crystal; space group; functional; result; experiment
C10H22MgO2; C2/c; r2SCAN+rVV10; "gap slope with pressure 70.8 meV/GPa; calculated gap slope with log volume -0.86 eV; calculated least direct gap slope with log volume -0.87 eV; hydrostatic bulk modulus 12.2 GPa"; -
SrIrIn; Pnma; DFT (r2SCAN); "quadrupole coupling size (In) 88.9 MHz; highest NQR line (In) 14.3 MHz"; -
C18H18O2S2; P21/c; r2SCAN+rVV10; calculated band gap 3.16 eV; -
CaY3Zn2; P4/mmm; DFT (r2SCAN); "resistivity times mean free path along worst axis 38.0 ×10⁻¹⁶ Ω m²; spin polarisation of current -10 %"; -
olivine-type Cd2GeO4; Pnma; DFT (r2SCAN); electron effective mass 0.27 electron masses; Cd2GeO4 (amorphous): electron mass 0.33 m_e
La2CoF8; C2/m; r2SCAN+U; elastic constant (C46) 11.4 GPa; -
YPd7Si2; I4/mmm; DFT (r2SCAN); states at the Fermi level 0.26 per eV per atom; -
BiB4O6(OH)3; P-1; r2SCAN+rVV10; formation energy -2.05 eV per atom; -
ordered ScTe0.5Se0.5; R3m; hybrid DFT (HSE06); calculated band gap with spin-orbit coupling 0.00 eV; -
Gd3NSe3; Pnma; DFT (r2SCAN); "elastic constant (C11) 99.3 GPa; elastic constant (C12) 38.5 GPa; elastic constant (C13) 39.1 GPa; elastic constant (C22) 129 GPa; elastic constant (C23) 41.4 GPa; elastic constant (C33) 92.0 GPa"; -
Mg5Ge2Bi2; Cmce; DFT (r2SCAN); "states at the Fermi level per eV per atom of its element (Ge 4s) 0.012; states at the Fermi level per eV per atom of its element (Ge 4p) 0.34; states at the Fermi level per eV per atom of its element (Bi 6s) 0.015; states at the Fermi level per eV per atom of its element (Bi 6p) 0.57"; -
triclinic potassium gadolinium molybdate; -; hybrid DFT (HSE06); calculated band gap 4.92 eV; -